{"formula": "W3ZrTi2N6", "sg": "P4/mmm", "xc": "GGA-PBEsol", "average DOS within approximately ±0.4 eV of the Fermi level [states/eV per atom]": 0.529}
{"formula": "InVSbF6", "sg": "P3", "xc": "HSE", "remark": "doubtful: it relaxed to a cell whose proportions differ from the given one's by over 8%", "formation energy per atom [eV/atom]": -2.5}
{"formula": "BiY2SbS6", "sg": "Pm", "xc": "r2SCAN+SOC", "average electron effective mass [m₀]": 0.90}
{"formula": "TiBiSe2", "sg": "P-6m2", "xc": "GGA-PBEsol", "formation energy per atom [eV/atom]": -0.8}